Simulation summary

| formula | symmetry | functional | total magnetic moment per atom [μB per atom] |
|---|---|---|---|
| LiNiSb | R-3m, no. 166 | PBEsol | 0.00 |
| ThOsSi | P4/nmm | r2SCAN | 0.06 |
| CsLuCl3 | P63/mmc, no. 194 | r2SCAN+rVV10 | 0.00 |
| RbHgAuSe2 | Cmme | r2SCAN+rVV10 | 0.00 |
| K2Te3 | Pnma, no. 62 | r2SCAN+rVV10 | 0.00 |
| AsPO4 | Cc, no. 9 | HSE06 | 0.00 |
| Cu2ZrBr6 | P-3, no. 147 | r2SCAN+rVV10 | 0.00 |
| NaSr4TlN2 | R-3m, no. 166 | r2SCAN+rVV10 | 0.00 |
| LiPN2 | I-42d, no. 122 | HSE06 | 0.00 |
| GaBAs2 | I-42d, no. 122 | r2SCAN | 0.00 |
| RbMgPSe4 | I222, no. 23 | r2SCAN+rVV10 | 0.00 |
| GdRhSnH2 | P63/mmc, no. 194 | r2SCAN | 1.50 |
| Ca2MgF6 | P312, no. 149 | r2SCAN | 0.00 |
| TlPaO4 | P4/nbm, no. 125 | PBEsol | 0.00 |
| NaCaLaN2 | P3m1, no. 156 | r2SCAN+rVV10 | 0.00 |
| NaLiAgBi | Pbam, no. 55 | r2SCAN+rVV10 | 0.00 |
| YSeCl | Pmmn, no. 59 | r2SCAN+D4 | 0.00 |
| TlBiS2 | P63/mmc | optB86b-vdW | 0.00 |
| Hf2N2S | P-3m1, no. 164 | HSE06 | 0.00 |
| Lu2NH2 | P-3m1, no. 164 | r2SCAN | 0.00 |
| Cs2MoCl6 | I4/mmm, no. 139 | r2SCAN+rVV10 | 0.00 |
| Sc2MgRu | P4/mmm, no. 123 | r2SCAN | 0.00 |
| LiLaAg2P2 | P-3m1, no. 164 | r2SCAN | 0.00 |
| MgAlTe2I | P3m1, no. 156 | r2SCAN+rVV10 | 0.00 |